At the DFT-HSE06 level, oxygen-site sulfur (next to 6 Sr) in BaSr3O4 in Pm-3m (sublattice concentration 1/16) (remark: doubtful: it includes the strain energy of another functional's geometry) shows a substitution energy of 1.54 eV.
At the HISS level, the (110) surface of MgW4Ir5 in P4/mmm (3.9 Å film) shows a computed energy gap of 0.00 eV.